Calculated properties

crystal, space group, system, functional, remark, result
surface reaction HfBr2(a) → HfBr(a) + Br(a) on the Si termination of HfSi(210) (unit cell axes b < c < a), -, -, r2SCAN+rVV10//rev-vdW-DF2, this method puts whole depositions too far uphill, energy of reaction with all species adsorbed separately 1.19 eV
H/Si(100)-(2×1) at 1 ML coverage (one H on each dimerized Si), -, "band of the bend of CH bonded to two C and Hf (mixed with the C-C stretch of CH bonded to two C and Hf; the 2nd highest in wavenumber of 6 such; 3 modes per cell) at the reacting site after the step Si-H* + Hf(MeCp)2Me(OMe) → Si-Hf(MeCp)2(OMe)* + CH4, 1.2 nm² surface cell", r2SCAN+rVV10, the product may have lower forms, intensity-weighted mean harmonic frequency 1249 cm⁻¹; harmonic frequency with H replaced by D 1047 cm⁻¹
splitting of surface-bound CoH(PF3)4 into surface-bound Co(PF3)4 and H on the Co/Si-terminated (100) face of CoSi already carrying 2.6 N(CH3)2 adsorbates per square nanometer, -, supercell area of 1.56 nm², optB88-vdW//rev-vdW-DF2, the same calculation in rev-vdW-DF2 missed its lab check on clean surfaces' barriers, TS energy vs. gas-phase reactant -0.47 eV
amorphous Ga-Zn oxide (Ga:Zn = 1:1), -, "O atom (bonded to 1 Ga and 2 Zn; 3.11 Å from the defect) at an O vacancy with one H 4.0 Å away (charge -1; as H on metal; the missing O was bonded to 2 Ga and 2 Zn; the metals nearest to the vacant site are Ga at 1.3 Å, Zn at 1.8 Å, Zn at 2.1 Å, Zn at 3.2 Å and Zn at 3.4 Å)", LAK on r2SCAN geometries, such values missed their lab check; a learned potential made the glass; metals trap two of the electrons, ¹⁷O NMR quadrupolar coupling parameter C_Q 4.41 MHz
W, Im-3m, "ordered alloy with Si on 1 of 16 W sites, neutral W15Si cell of symmetry Pm-3m, in tension along [100], other stresses relaxed", RPBE, -, σ_true at 13.6% tensile strain 22.5 GPa; σ_true at 15% tensile strain 22.3 GPa; σ_true at 17.5% tensile strain 20.6 GPa
"AlN(10-10), with one NH2 on each top Al and one H on each top N", -, "band of the Al-N stretch of NH2 bonded to Al (one mode per cell) at the reacting site after the step N-H* + Hf(NEtMe)4 → N-Hf(NEtMe)3* + HNEtMe, 0.9 nm² cell", rev-vdW-DF2, not checked against measurements; the product may have lower forms, IR intensity per cell with the field normal to the surface 10 km/mol
WO3, "P21/c, no. 14", Cd_W, HSE, the host's gap is unsure, (0/4-) charge transition level above the VBM 1.70 eV; (0/4-) charge transition level below the CBM 1.47 eV
Pd2Si, P-62m, "interstitial Cl, under 1 bar of Cl2, if no compound forms", RPBE on rescaled r2SCAN geometries, not checked against measurements, common logarithm of the equilibrium Cl-to-host atom ratio in solid solution at 100 °C -37.6; common logarithm of the equilibrium Cl-to-host atom ratio in solid solution at 400 °C -22.9; common logarithm of the equilibrium Cl-to-host atom ratio in solid solution at 800 °C -16.1
Ti–N bond cleavage in Ti(OH)3-NHTi(OH)3 (a cluster model of an oxidized titanium nitride surface) by HF2⁻ in aqueous solution, -, "3 additional explicit waters, etchant concentration 1 mol/L, via initial coordination of the entering group to the metal", r2SCAN-D4/SMD//B3LYP-D4, "this method missed its lab check; the metal has fewer neighbors than in many solids, so may react far more easily than its film; the metal may hold too few waters; ωB97M-V's barriers on metals are below measured ones; forms with a further bridge, which can be much lower, were left out", ΔG‡ at 25 °C (maximum rise in G from the reactants or any prior minimum) 9.4 kJ mol⁻¹; lg(k/s⁻¹) per bond from Eyring theory at 25 °C and c(etchant) = 1 mol/L 11.1
InGaZnO4, P2/m, "Sn on Ga's site next to interstitial F, with its cations ordered, net spin 1 μB at charge +1 and 0 μB at charge 0", r²SCAN, "one charge would lose its carrier to a band; from an extrapolated curve; such barriers missed their lab check, and real ones can be far lower", "Marcus barrier for electron capture in charge state +1 0.11 eV; hole capture barrier Eb (classical, CCD, initial charge state q = 0) 0.37 eV; Marcus barrier for hole capture in charge state 0 0.39 eV"
theta-Al2O3, -, "Si_Al, charge 0, spin 1/2, on the Al site with 4 O at a mean 1.77 Å, about C1 symmetry, nucleus: Si with 4 O at 1.69 to 1.75 Å, part of the defect and with the most spin", r2SCAN on HSE06 geometries, this charge is never the stable one, atomic spin population (Voronoi partitioning) 0.369 electrons
clean TiN(100) slab, -, "C atom (in C4H10Al; bonded to 3 H and C; one of 2 alike) of the adsorbed product of the step AlEt3 → AlEt2* + Et*, coverage = 0.86/nm2", r2SCAN+rVV10, the product may have lower forms, C–H bond length 1.09 angstrom; length of the C–C bond 1.54 angstrom; height above the topmost non-hydrogen atom of the adsorbate-free surface 3.6 angstrom
Hf0.25Zr0.75O2 (polar orthorhombic Pca2₁) doped with Al on 6.25% of the cation sublattice and charge-balanced by vacancies on 1.56% of O sites, -, "zero stress, one Zr23Hf7Al2O63 SQS supercell, coherent switching, oxygen moving across the cation planes, Pbcm pathway", HSE06 on r2SCAN+rVV10 geometries, -, theoretical E_gap (at the transition state) 4.92 eV
the gas-phase abstraction Pt(MeCp)(CH3)3 + Br → Pt(cyclo[C(CH2)CHCHCHCH])(CH3)3 + HBr, -, -, transition-state theory with Eckart tunneling on PW6B95-D3(BJ)//ωB97X-D3(BJ), not checked against measurements, log₁₀ of the second-order rate constant (cm³ molecule⁻¹ s⁻¹) in the infinite-pressure limit at 100 °C -12.7; log₁₀ of the second-order rate constant (cm³ molecule⁻¹ s⁻¹) in the infinite-pressure limit at 200 °C -12.7; log₁₀ of the second-order rate constant (cm³ molecule⁻¹ s⁻¹) in the infinite-pressure limit at 300 °C -12.6; log₁₀ of the second-order rate constant (cm³ molecule⁻¹ s⁻¹) in the infinite-pressure limit at 400 °C -12.5
diamond-cubic Ge, -, "Au_Ge, at the measured lattice, charge -2, spin 1/2, about Cs symmetry, nucleus: Ge with 3 Ge at 2.41 to 2.46 Å and 1 Au at 2.42 Å, 3.89 Å from the atom with the most spin, mean of 2 alike", PBEsol on HSE06 geometries, not a gapped ground state in this method; sensitive to the k-mesh, atomic spin population (Voronoi partitioning) 0.033 electrons
SiC, F-43m, "B on Si's site at the Si core of the 90° Shockley partial, Burgers vector 1/6⟨112⟩, line along ⟨110⟩, glide plane (111), core structure: glide set, with the double-period reconstruction, one defect per 12.3 Å of line", r²SCAN, not checked against measurements, "ε(+1/0) − E_VBM,bulk at the core 1.40 eV; ε(0/-1) − E_VBM,bulk at the core 1.47 eV; (+1/0) transition level above the bulk valence band maximum for the defect in bulk material 0.01 eV; (0/-1) transition level above the bulk valence band maximum for the defect in bulk material 0.13 eV"
uncovered GaAs(110) surface, -, "reaction H2S → SH* + H* (dissociative adsorption), 1.35 nm² supercell", rev-vdW-DF2//r2SCAN+rVV10, r2SCAN+rVV10 missed its lab check on barriers, Ea (relative to the adsorbed state) 0.98 eV; transition-state energy relative to the separated reactants 0.24 eV; energy barrier of the reverse step 1.01 eV
zircon-type ZrSiO4, -, "F_O-La_Zr pair, charge -1, spin 1/2, about Cs symmetry, nucleus: O with 1 Si at 1.62 Å and 2 Zr at 2.06 to 2.35 Å, 2.35 Å from the atom with the most spin", HSE, this charge is never the stable one, isotropic ¹⁷O hyperfine constant A_iso 1.18 MHz; anisotropic part b of the ¹⁷O hyperfine interaction (A∥ = a_iso + 2b) -1.02 MHz; e²qQ/h for ¹⁷O -3.03 MHz; EFG asymmetry parameter η 0.39; atomic spin population (Voronoi partitioning) 0.013 electrons; site-projected net spin of p character (PAW sphere) 0.001 electrons
amorphous indium gallium zinc oxide with an atomic ratio of In:Ga:Zn = 1:3:6, -, "O atom (neighbours Zn at 1.88 Å (which has 4 O), Zn at 1.89 Å (4 O), Zn at 1.92 Å (3 O), Zn at 2.37 Å (4 O); 2.66 Å from the defect) at interstitial H (charge -1; as H on metal; nearest metals Zn at 1.7 Å, Zn at 1.7 Å, Zn at 3.1 Å, Zn at 3.1 Å and Zn at 3.3 Å)", HSE06 ΔSCF on r2SCAN geometries, "not checked against measurements; a learned potential made the glass; usually not the lowest form at this charge; without the cell's charged background, about 0.2 eV higher per unit of positive charge", O 1s BE shift vs. mean O BE of the defect-free film -0.99 eV
Zr on Ta's site in amorphous Ta50N32O18, -, mean over sites, r²SCAN, not checked against measurements; a learned potential made the glass, "ΔE_sub, reference: bulk Zr, bulk Ta -0.71 eV"
HfO2 (polar orthorhombic Pca2₁) doped with Sr on 6.25% of the cation sublattice and charge-balanced by vacancies on 3.12% of O sites, -, "in-plane lattice fixed to the polar phase's (111) plane at +2% biaxial strain, most stable orientation of this phase, one Hf30Sr2O62 special quasirandom structure", GGA-PBEsol, not checked against measurements; the best-oriented polar phase is strongly distorted, "min(apc, bpc, cpc) 5.068 angstrom; intermediate pseudocubic lattice constant 5.135 angstrom; longest pseudocubic lattice parameter 5.246 angstrom"
β-Ga2O3, C2/m, "Li on Ga's site next to a vacancy of O, on the Ga site with 4 O neighbours at a mean 1.84 Å and the O site with 3 Ga neighbours at a mean 1.91 Å, net spin 1 μB at charge +1 and 0 μB at charge 0", HSE, the host also self-traps holes; such energies were too low in their lab check, vertical absorption energy for exciting a valence band electron to the defect at charge +1 2.35 eV
"chlorinated rutile TiO2(110), with 2.6 terminal Cl and 2.6 bridging Cl per nm²", -, "C atom (bonded to 2 H, C and S) of intact adsorbed EtSH, coverage = 0.87/nm2", PBEsol ΔSCF on r2SCAN+rVV10 geometries, not checked against measurements, "C 1s chemical shift relative to C bonded to 2 H, C and S in gas-phase ethyl mercaptan -0.47 eV"
a single W adatom on Cu(111) with Ti in a quarter of its top layer, -, -, r2SCAN+rVV10, "this method missed its lab check on metal adatoms; the adatom is metastable, as it's lower once it enters or rearranges the surface; the added element's arrangement is assumed", energy of adsorption from the free atom (negative for stable adsorption) -3.844 eV
amorphous In-Zn-O with In:Zn = 5:1, -, "In atom (neighbours O at 2.06, 2.09, 2.13, 2.15 and 2.42 Å; nearest metal In at 3.15 Å; 2.48 Å from the defect) at an O vacancy with one H 3.6 Å away (charge 0; as H on metal; the missing O was bonded to 4 In; the metals nearest to the vacant site are In at 2.0 Å, In at 2.2 Å, In at 2.4 Å, In at 2.5 Å and In at 3.5 Å)", HSE06 on r2SCAN geometries, not checked against measurements; a learned potential made the glass; it may ionize in a larger cell; this method's Ga and In couplings were 30 to 70% too small in two measured radicals; the isotropic part lacks core polarization; this form is never the stable one in HSE06, ¹¹⁵In hyperfine tensor average (Axx + Ayy + Azz)/3 207 MHz; smallest-magnitude principal value of the ¹¹⁵In hyperfine tensor 204 MHz; principal value of A(¹¹⁵In) with the second-largest magnitude 205 MHz; principal hyperfine parameter Aii of ¹¹⁵In (largest in magnitude) 211 MHz
the gas-phase dissociation SnH(NMe2)2 → SnH(NMe2) + NMe2, -, -, CCSD(T)//ωB97X-D3(BJ), not checked against measurements, 0 K bond dissociation energy 1.01 eV
α-cristobalite SiO2(101) surface with 4.9 single silanol groups per nm², -, "band of the Si-O stretch of O bonded to Hf and Si (mixed with the Hf-O stretch of O bonded to Hf and Si; one mode per cell) at the reacting site before the step O-HfCl3* + tBuOH → O-HfCl2(OtBu)* + HCl (earlier: HfCl4 binds at O-H and loses Cl as HCl), 1.6 nm² surface cell", rev-vdW-DF2, not checked against measurements, IR intensity per cell with the field normal to the surface 350 km/mol
an O vacancy with added H near the interface of amorphous HfO2 on amorphous Al2O3, -, 0.9 Å into the amorphous HfO2 from interface 1, HISS, one site in one model; a metastable level in HSE06; the glass itself may hold the carrier; the passivant doesn't stay bonded at the defect; includes a wider rearrangement of the stack; the same calculation in HSE06 missed its lab check, (+3/+2) charge transition level above the a-HfO2 VBM 5.60 eV
organosilicate glass (SiCOH) with CH3/Si = 1/3 (Si30C10O55H30 model), -, "reaction Si-O + H2S → Si-SH + H-O of one molecule with one Si-O bond, at the bond with the lowest-energy activated complex found", r2SCAN+rVV10, "barely checked against measurements; the glass is a bond-switching model; probably about 0.2 eV too low, to judge by coupled cluster on molecules", energy barrier relative to the most stable pre-reaction complex at the bond 1.58 eV
PCl2⁻ + NiPr2 channel of dissociative attachment to PCl2(NiPr2) in the gas phase, -, -, B2GP-PLYP-D3(BJ)//ωB97X-D3(BJ), not checked against measurements, thermochemical threshold Eth(0 K) 1.57 eV
wurtzite AlN co-doped with Zn (16.7% of cation sites) and Hf (16.7% of cation sites), -, "(0001)-oriented film at -1% epitaxial strain, biaxial, one Al32Zn8Hf8N48 special quasirandom structure, uniform switching through the hexagonal layered (h-BN-type) phase", r²SCAN, not checked against measurements, "energy barrier to polarisation reversal, ΔEb 387.0 meV per formula unit; energy offset of the reversed-polarization state from the starting state, without dopant migration -8.0 meV per formula unit; half of the polarisation reversal 2P_s along the c-axis 126.1 μC/cm2"
a-HfO2/a-In3GaZn2O8 stack, -, Hf atom (bonded to 7 O at 2.03 to 2.22 Å; 2.1 Å from the defect's centre; 6.1 Å into the amorphous HfO2 from the other interface) at an O vacancy (charge +2; 4.4 Å into the amorphous HfO2 from the interface) in a stack, PBEsol ΔSCF on HSE06 geometries, atoms' shifts narrowly missed their lab check; one small model of the interface; includes a wider rearrangement of the stack; atoms move off their sites; the defect has rebonded away from its first site; the frozen core made Hf's shifts 21% too large in test molecules, "ΔBE(Hf 4f) vs. the interior mean of defect-free amorphous HfO2 0.21 eV; Hf 4f ΔBE (initial-state part, ref. mean BE inside a-HfO2 without the defect) 0.24 eV; final-state contribution to the Hf 4f core-level shift relative to the mean line inside defect-free amorphous HfO2 -0.03 eV"